Computed values

Crystal & Case & Functional & Remark & C_Q(¹⁷O) [MHz] \\
\hline
amorphous InGaZnO4 & O atom (bonded to 1 In and 2 Ga at 1.82 to 2.18 Å), defect-free, quenched sample 6 & HSE06 on r2SCAN geometries & such values missed their lab check; a learned potential made the glass & 5.18 \\